Calculated properties

HSE06 predicts that tetragonal SrTiO<sub>3</sub>(100) surface (No. 140) (11.0 Å thick film) has a CBM depth below vacuum of 3.2 eV. In experiments on SrTiO3 (perovskite, Pm-3m), the electron affinity is 4.1 eV. PBEsol predicts that the (11-20) surface of FePtSi4 (R-3m) (5.7 Å film) (remark: doubtful) has a surface formation energy of 1.6 J m-2. PBEsol predicts that cubic CoAu<sub>3</sub> (No. 221) (remark: not the ground state) has a volume per atom of 16 Å³ per atom. PBEsol predicts that the (110) surface of MnAuZn2 (P4/mmm) (7.8 Å film) has a net magnetization of 0.8 μ_B/atom. r2SCAN gives a neutral Ni vacancy (site 2 of 4) in Ni7Sn4 (P-6m2) (33-atom cell) a density of electronic states g(E) within roughly 0.4 eV on either side of the Fermi level of 0.583 states/eV per atom. r2SCAN predicts that cubic Fe<sub>3</sub>Sn(110) surface (No. 225) (8.4 Å thick film) has a net magnetization of 2.0 μ_B/atom. PET-OMAD-S (machine-learned potential) gives InN (F-43m) a heat of formation of 0.0 eV/atom. As measured, InN (wurtzite, P63mc) has a formation enthalpy of -17.6 kJ/mol (298 K). PBEsol gives a mercury-on-aluminum substitution in trigonal GaAlPSb (No. 156) (x_Hg = 11.1%) a calculated energy gap between occupied and unoccupied states of 0.000 eV.